First-principles data

| compound | space group | theory | V/N [Å^3/atom] |
|---|---|---|---|
| monoclinic Ag1 Cr2 Mg1 O8 | C2/m, No. 12 | r²SCAN | 13 |
| orthorhombic C2 Ni1 Sm1 | Amm2, No. 38 | r²SCAN | 13 |